Calculated properties

With r²SCAN, we obtain for orthorhombic Sc3Rh2Si3 (space group Cmcm, orthorhombic) an elastic constant C44 of 79.5 GPa, an elastic constant C55 of 81.9 GPa and an elastic constant C66 of 94.6 GPa.